Computed values

Compound; Space group; System; Functional; Remark; Result
Cl dopant at the O site of amorphous In-Zn-O with cation ratio In:Zn = 1:1; -; E_F at CBM, vs. ½Cl2 and ½O2, original O-site coordination: 1 Zn (1.95 Å) + 2 In (2.05, 2.11 Å); HISS; "a learned potential made the glass; not checked against measurements; one site in one model; includes a lasting rearrangement of the glass"; "formation energy in charge state +1 1.60 eV; formation energy in charge state -1 3.46 eV"
amorphous In-Ga-O with In:Ga = 3:1; -; "O atom (bonded to 3 In and 1 Ga; 3.01 Å from the defect) at interstitial H (charge +1; as a hydroxyl; nearest metals In at 2.5 Å, In at 2.7 Å, In at 2.7 Å, Ga at 2.8 Å and Ga at 2.9 Å)"; LAK on r²SCAN geometries; "such values missed their lab check; a learned potential made the glass; includes a lasting rearrangement of the glass"; nuclear quadrupole coupling constant C_Q of ¹⁷O 2.60 MHz
an isolated pair of neutral Ne and W atoms; -; lowest electronic state found, relative to the separate atoms; scalar-relativistic PBE0; "not checked against measurements; lacks spin-orbit coupling, which matters here"; "E_int at R = 0.8 Å 195.4 eV; E_int at R = 0.9 Å 121.1 eV; E_int at R = 1 Å 77.45 eV; E_int at R = 1.1 Å 50.43 eV; E_int at R = 1.2 Å 33.37 eV; E_int at R = 1.3 Å 21.76 eV"
gas-phase dissociative electron attachment e⁻ + nBuSH → CH3CH2CH2CH2S⁻ + H; -; parent molecule: 1-butanethiol; ωB97M-V//ωB97X-D3(BJ); not checked against measurements; thermochemical threshold at 0 K 1.73 eV
InGaZnO4 with an amorphous structure; -; "Zn atom (bonded to 4 O; 2.41 Å from the defect) at an O vacancy holding two H (charge 0; as two H on metals; the missing O was bonded to 1 In, 1 Ga and 1 Zn; nearest metals Ga at 1.9 Å, Zn at 2.3 Å, In at 2.5 Å, Ga at 2.8 Å and Ga at 3.1 Å)"; r2SCAN meta-GGA; "not checked against measurements; a learned potential made the glass; includes a lasting rearrangement of the glass; with the core hole its sign may differ"; "Zn 1s XPS binding energy shift (initial-state approximation) referenced to the mean of all Zn sites in the defect-free film 0.15 eV; change in the atom's initial-state Zn 1s binding energy on introducing the defect 0.14 eV"
amorphous InGaZnO_x (In/Ga/Zn molar ratio 4/1/1); -; O atom (neighbours Zn at 1.92 Å (which has 4 O), In at 2.16 Å (6 O), In at 2.17 Å (6 O), In at 2.24 Å (5 O)), defect-free, melt-quenched sample 4; r2SCAN meta-GGA; "not checked against measurements; a learned potential made the glass"; O 1s XPS binding energy shift (initial-state approximation) referenced to the mean of all O sites in the defect-free film 0.03 eV
Ga0.75Sc0.25N (wurtzite), In content 12.5% of cation sites; -; zero stress, one Ga30Sc12In6N48 special quasirandom structure (SQS); DFT-LDA; not checked against measurements; electromechanical coupling coefficient k_t² 7.7 %
amorphous Ga-Zn-O with Ga:Zn = 5:1; -; "Ga atom (bonded to 4 O; 2.91 Å from the defect) at an O vacancy (charge +2; the missing O was bonded to 1 Ga and 2 Zn; nearest metals Ga at 2.3 Å, Zn at 2.9 Å, Ga at 2.9 Å, Zn at 2.9 Å and Ga at 3.3 Å)"; LAK on r²SCAN geometries; "such values missed their lab check; a learned potential made the glass"; nuclear quadrupole coupling constant C_Q of ⁷¹Ga 20.1 MHz
breaking of the Ge-O bond of Ge(OH)3-OH with HCl as the aqueous etchant; -; 3 extra explicit H2O, [preassociated etchant] = 1 M, associative mechanism; LC-ωPBE-D3(BJ)/SMD//B3LYP-D4; this method missed its lab check; "effective activation Gibbs energy at 25 °C (maximum rise above the lowest preceding minimum, reactants included) 31.2 kJ/mol; log₁₀(k_TST/s⁻¹) per bond (25 °C, [preassociated etchant] = 1 M) 7.3"
formation of Mo(OH)* and O* from MoO(OH)* on the Mo/N-terminated β-Mo2N(001) slab; -; -; harmonic transition-state theory on rev-vdW-DF2; this method missed its lab check on barriers; "lg(k_fwd/s⁻¹) at 200 °C -6.2; lg(k_fwd/s⁻¹) at 300 °C -2.6; lg(k_fwd/s⁻¹) at 400 °C -0.1; 300 °C reverse rate constant per site at unit coverages, log10(k/s⁻¹) 8.1"
zinc-blende gallium(III) phosphide; #216; H substituting for P (H_P), q = 0, H displaced into an interstitial–vacancy-like geometry, n_def = 1 × 10²⁰ cm⁻³; HSE06 (partly with r²SCAN force constants) + T-matrix and Boltzmann transport; the same calculation in r2SCAN missed its lab check; "mean inverse phonon lifetime at 0.5 THz from defect-induced force-constant changes alone 0.040 ns⁻¹; mean inverse phonon lifetime at 1 THz from defect-induced force-constant changes alone 0.84 ns⁻¹; mean inverse phonon lifetime at 1.5 THz from defect-induced force-constant changes alone 8.3 ns⁻¹; mean inverse phonon lifetime at 2 THz from defect-induced force-constant changes alone 110 ns⁻¹; mean inverse phonon lifetime at 3 THz from defect-induced force-constant changes alone 85 ns⁻¹"
TiN(111) with a full NH adlayer extending the nitrogen sublattice; -; "Cl atom (in Cl3Hf; bonded to Hf; accepting an H bond from N; one of 3 alike) of the adsorbed product of the step N-H* + HfCl4 → N-HfCl3* + HCl, at a coverage of 1.08/nm²"; r²SCAN on r²SCAN+rVV10 geometries; "an idealized termination; the product may have lower forms"; "Cl Bader charge (ground state) -0.66 e; atoms-in-molecules (AIM) charge on Cl with the core vacancy present and its charge counted 0.03 e; ΔN_Bader of the adsorbate (core-hole state minus ground state, overestimates charge transfer) 0.44; full span of initial-state Cl 2p3/2 XPS shifts within the set of like atoms (highest − lowest) 0.28 eV"